{"formula": "monoclinic β-Ga2O3 (C2/m) with 5.56% of the O atoms replaced by S (3.2×10²¹ cm⁻³)", "case": "periodic array of neutral dopants, site beside 3 Ga (1 of them tetrahedral), at the undoped r2SCAN lattice, no spin-orbit coupling", "xc": "TASK on r2SCAN geometries", "remark": "not checked against measurements; the valence band edge is ill-defined", "calculated mean energy of the S p level in the gap (above the valence band edge) [eV]": 0.49, "calculated bottom of the S p level in the gap (above the valence band edge) [eV]": 0.11, "calculated top of the S p level in the gap (above the valence band edge) [eV]": 0.76, "fractional occupation of the S p impurity level within the gap [%]": 100, "share on S of the S p level in the gap [%]": 33}